r2SCAN gives a pair made of aluminum on the silicon site and arsenic on the silicon site (Al_Si–As_Si) in 4H-carborundum (4H, q = 0, Si site with 4 C at 1.89–1.90 Å and Si site with 4 C at 1.88–1.89 Å) a Bader charge of Si (one atom 3.9 Å from the defect's centre) of 2.75 e, a Bader charge of Si (mean over 2 atoms 4.1 Å from the defect's centre) of 2.73 e, a Bader charge of Si (mean over 2 atoms 4.4 Å from the defect's centre) of 2.75 e and a Bader charge of C (one atom 4.5 Å from the defect's centre) of -2.73 e. r²SCAN on r²SCAN+rVV10 geometries predicts that a Si atom (bonded to 4 Cl, and to O of the surface) of intact adsorbed SiCl4 on OH-terminated AlN(0001) with H2O replacing OH on one in four of the top Al atoms (surface concentration Γ = 1.00 nm⁻²) (remark: the slab has an unscreened polarization field; the surface is metastable, as it has a lower form; partly dissociated, with a bond stretched by over 18%; a bond of the surface opens) has a Bader charge of Si (ground state) of 2.94 e, a Bader charge of Si (with the core hole, counting its charge) of 2.39 e and an adsorbate's gain of Bader electrons with the core hole (which overstates the charge transfer) of 0.28. r2SCAN gives B on Si's site next to interstitial Cu in α-quartz SiO2 [P3221] (charge 0) a Bader charge of Si (one atom 4.1 Å from the defect's centre) of 3.25 e and a Bader charge of O (one atom 5.1 Å from the defect's centre) of -1.63 e. r²SCAN on r²SCAN+rVV10 geometries gives a Si atom (in C4H12NSi; bonded to 2 H and N, and to N of the surface) of the adsorbed product of the step N-H* + SiH2(NEt2)2 → N-SiH2(NEt2)* + HNEt2 on TiN(111) slab capped by a complete layer of NH in place of the next N plane (surface concentration Γ = 1.08 nm⁻²) (remark: an idealized termination; the product may have lower forms; the hole is probably overscreened in this small cell) a Bader charge of Si (with the core hole, counting its charge) of 2.39 e and an adsorbate's gain of Bader electrons with the core hole (which overstates the charge transfer) of 0.59. r²SCAN on r²SCAN+rVV10 geometries predicts that a surface Si atom (bonded to 4 Ni and Si, and to Pt of the adsorbate; 0.1 Å above the adsorbate-free surface's top heavy atom) beside reacted Pt(MeCp)Me3 (split into C2H6Pt (on Ni and Si), C6H7 (on Ni and Si) and CH3 (on Si)) on clean NiSi(010) (Pnma setting, b the shortest axis) (surface concentration Γ = 0.89 nm⁻²) (remark: the thin slab distorts; the surface is metastable, as it has a lower form; other products may be lower) has a Bader charge of Si (ground state) of 0.54 e and a Bader charge of Si (with the core hole, counting its charge) of -0.35 e. r²SCAN on r²SCAN+rVV10 geometries predicts that a surface Si atom (bonded to 3 N, and to I of the adsorbate; 0.4 Å below the adsorbate-free surface's top heavy atom; one of 2 alike) beside intact adsorbed SiH2I2 on clean β-Si3N4(0001) surface (surface concentration Γ = 0.67 nm⁻²) (remark: the surface is metastable, as it has a lower form; at best metastable, as a reacted form is lower) has a Bader charge of Si (ground state) of 2.88 e, a Bader charge of Si (with the core hole, counting its charge) of 2.59 e and a range of the initial-state Si 2p3/2 shifts over the like atoms (highest less lowest) of 0.07 eV. r²SCAN on r²SCAN+rVV10 geometries predicts that a surface Si atom (bonded to 3 Si, and to S of the adsorbate; level with the adsorbate-free surface's top heavy atom) beside reacted atomic S (turned into SH (with H from the slab, on Si)) on Si(111), with one H on each top Si atom (coverage 0.87 per nm²) (remark: other products may be lower) has a Bader charge of Si (ground state) of 0.50 e and a Bader charge of Si (with the core hole, counting its charge) of -0.84 e. r²SCAN on r²SCAN+rVV10 geometries gives a Si atom (bonded to 2 Si and 2 Ti of the surface) of reacted SiI4 (split into Si (on Si and Ti) and 4 × I (on Ti)) on clean C54-TiSi2(001) (surface concentration Γ = 0.64 nm⁻²) (remark: the thin slab distorts; the surface is metastable, as it has a lower form; other products may be lower) a Bader charge of Si (ground state) of -0.04 e, a Bader charge of Si (with the core hole, counting its charge) of -1.22 e and an adsorbate's gain of Bader electrons with the core hole (which overstates the charge transfer) of 2.19. r²SCAN on r²SCAN+rVV10 geometries predicts that a Si atom (bonded to H, and to O and 2 Ru of the surface) of intact adsorbed SiH2 on Ru(0001), with a quarter layer of O in hcp hollows (2×2) (coverage 0.99 per nm²) (remark: a bond of the surface opens) has a Bader charge of Si (ground state) of 2.14 e, a Bader charge of Si (with the core hole, counting its charge) of 1.33 e and an adsorbate's gain of Bader electrons with the core hole (which overstates the charge transfer) of 1.48. r²SCAN on r²SCAN+rVV10 geometries gives a surface Si atom (bonded to 3 Co and 3 Si, and to Cl of the adsorbate; 0.1 Å below the adsorbate-free surface's top heavy atom) beside reacted GaCl3 (split into Cl2Ga (on Co and Si) and Cl (on Co and Si)) on bare CoSi2(111), ending in a Si-Co-Si trilayer (coverage 0.91 per nm²) (remark: other products may be lower) a Bader charge of Si (ground state) of 0.95 e and a Bader charge of Si (with the core hole, counting its charge) of 0.02 e. r2SCAN predicts that a pair made of magnesium on the gallium site and silicon on the gallium site (Mg_Ga–Si_Ga) in zinc-blende gallium monoarsenide [F-43m] (charge 0, atom: Si with 4 As at 2.35 to 2.40 Å, part of the defect) has a Bader charge of Si (ground state) of 1.20 e. r2SCAN predicts that an Si atom occupying an Pd site in amorphous Pd80Si20 (arithmetic mean over sites) (remark: a learned potential made the glass) has a Bader charge of Si of 0.94 e, a Bader volume of Si of 10.6 Å³, a magnetic moment of Si of 0 μB and a distance from Si to its nearest atom of 2.35 Å.